Computed values

Task: estimate the r²SCAN+rVV10 result for the (11-20) facet of silver bismuth telluride Ag<sub>3</sub>BiTe<sub>4</sub> (No. 160) (remark: perhaps lowered by a distortion).
Answer: surface energy σ 0.3 J/m^2

Q: What does r²SCAN+D4 give for the Mo<sub>2</sub>TeSe<sub>3</sub> (01-11) surface (No. 156) (remark: may be polar)?
A: The surface energy σ is 1.1 J/m^2.